When a nearest-neighbor V_Al–Y_Al pair in AlN (aluminium nitride) (-1 charge state, spin-1, near-Cs symmetry) is calculated with DD-PBE0 on HSE06 geometries, the integrated spin density summed over all Al sites is 0.01 electrons, the integrated spin density summed over all N sites is 1.98 electrons and the integrated spin density summed over all Y sites is 0.01 electrons.